{"compound": "4H-carborundum", "method": "G0W0 from r2SCAN", "smallest direct bandgap in single-shot GW (G₀W₀) with spin–orbit effects [eV]": 4.71, "lowest direct bandgap relative to the fundamental bandgap (one-shot GW with spin-orbit interaction) [eV]": 1.24}
{"compound": "ordered K1.5Li0.5MgGeO4", "space_group": "Pca21, no. 29", "system": "temperature: 300", "method": "Boltzmann equation in PET-MAD, on a structure that the potential relaxed and DFT didn't", "mean phonon thermal conductivity κ_ph at room temperature from the Peierls-Boltzmann equation with a learned interatomic potential [W m-1 K-1]": 1.39, "κ_L along the highest-κ_L direction (BTE, MLIP, 300 K) [W m-1 K-1]": 1.75, "Boltzmann-transport lattice thermal conductivity κ_l along the poorest-conducting direction at room temperature from a machine-learned force field [W m-1 K-1]": 1.19, "ratio of largest to smallest principal lattice thermal conductivity at room temperature from the phonon Boltzmann equation with a machine-learnt potential": 1.47, "mean phonon thermal conductivity κ_ph at room temperature for isotopically pure material (Boltzmann transport, machine-learned force field) [W m-1 K-1]": 1.40, "avg. phonon linewidth/frequency (300 K, BTE, ML potential) [%]": 4.30}
{"compound": "Nb3Sb2Te5", "space_group": "I-43m, no. 217", "system": "temperature: 600, bands: hse06, carriers: holes, doping: 19", "method": "r2SCAN's bands fitted to HSE06's (with spin-orbit coupling)", "HSE06+SOC band gap of the bands used [eV]": 1.18}
{"compound": "Co2Hf2SbSn", "space_group": "P-4m2, no. 115", "method": "r²SCAN", "E_f [eV/atom]": -0.5}
{"compound": "C2GaHf4Sn", "space_group": "P-6m2, no. 187", "method": "GGA-PBEsol", "bulk elastic modulus [GPa]": 151}
{"compound": "Ag3Ge2P6Si3", "space_group": "I-43m, no. 217", "system": "(110) slab", "method": "r²SCAN", "remark": "may be polar", "surface energy per unit area [J m-2]": 1.0}
{"compound": "Cu2ZnTiTe4", "space_group": "P-42m", "system": "temperature: 600, bands: hse06, carriers: holes, doping: 19", "method": "strained cells' levels (r2SCAN, without spin-orbit coupling)", "DP constant for holes [eV]": 1.2}
{"compound": "scandium monosulphide", "space_group": "P63/mmc, no. 194", "method": "r²SCAN", "E_f [eV/atom]": -2.1, "experiment": "ScS (NaCl type, Fm-3m): formation enthalpy = -413 kJ/mol (298 K)"}
{"compound": "HfLu3Pt4Sn4", "space_group": "P-43m, no. 215", "method": "r²SCAN", "volume [Å3/atom]": 23}
{"compound": "GaSnSr", "space_group": "P3m1, no. 156", "method": "PBEsol with the coupling to phonons", "Sommerfeld coefficient [mJ/(mol K²)]": 5.85}
{"compound": "CuZnTa2O7", "space_group": "Pc", "method": "r2SCAN+U", "E_f [eV/atom]": -2.5}
{"compound": "Mg3Se2Te", "space_group": "Cc, no. 9", "method": "r2SCAN+rVV10", "net spin moment [μ_B/atom]": 0.0}